crystal & space group & functional & N(E) within ~0.2 eV of E$_F$ [states/eV per atom] & mean Fermi velocity ⟨v$_F$⟩ [10⁵ m/s] \\
\hline
Au$_2$PdAg & Fm$\bar{3}$m, No. 225 & AM05 & 0.281 & 9.432 \\